compound, system, functional, remark, result
"Zn_5 on hydroxylated monoclinic HfO2(-111) (2.3 terminal, 2.3 bridging OH per nm²)", lowest heaped or upright form, r²SCAN+rVV10, -, shortest Zn-Zn distance within the cluster 2.46 Å; shortest distance to a surface O atom 2.05 Å; net Bader charge on the cluster 0.27 e; net Hirshfeld spin moment on the cluster 0.0 μB; adhesion energy against the free cluster frozen in this shape (positive if bound) 2.37 eV
Zn 2-atom cluster supported on TiN(111) with a complete F layer occupying the next layer of N sites, lowest flat-lying form, r²SCAN+rVV10, an idealized termination, shortest Zn-Zn distance within the cluster 2.94 Å; shortest distance to a surface F atom 3.19 Å; net Bader charge on the cluster 0.07 e; net Hirshfeld spin moment on the cluster 0.0 μB; adhesion energy against the free cluster frozen in this shape (positive if bound) 0.25 eV
"Zn_5/c-TaN(100) (clean surface, distorted cubic substrate)", lowest flat-lying form, DFT (PBEsol), "a soft, vacancy-free slab, unlike the real crystal", shortest Zn-Zn distance within the cluster 2.49 Å; shortest distance to a surface N atom 2.18 Å; net Bader charge on the cluster -0.33 e; net Hirshfeld spin moment on the cluster 0.0 μB; adhesion energy against the free cluster frozen in this shape (positive if bound) 4.74 eV
Zn ad-cluster of 3 atoms on Al(111), lowest flat-lying form, r²SCAN+rVV10, -, shortest Zn-Zn distance within the cluster 2.57 Å; shortest distance to a surface Al atom 2.62 Å; net Hirshfeld spin moment on the cluster 0.0 μB; adhesion energy against the free cluster frozen in this shape (positive if bound) 3.31 eV
cluster of 3 Zn atoms on the 2×1-reconstructed Si(100) surface with one H adsorbed on each dimer atom, lowest heaped or upright form, r²SCAN+rVV10, -, shortest Zn-Zn distance within the cluster 2.63 Å; shortest distance to a surface H atom 2.77 Å; net Bader charge on the cluster 0.21 e; net Hirshfeld spin moment on the cluster 0.0 μB; adhesion energy against the free cluster frozen in this shape (positive if bound) 0.94 eV
adsorbed zinc cluster of 3 atoms on single-layer MoSe2, lowest heaped or upright form, r²SCAN+rVV10, "the heaped form may be barely stable, or a saddle", shortest Zn-Zn distance within the cluster 2.56 Å; shortest distance to a surface Se atom 2.78 Å; net Bader charge on the cluster 0.36 e; net Hirshfeld spin moment on the cluster 0.0 μB; adhesion energy against the free cluster frozen in this shape (positive if bound) 0.54 eV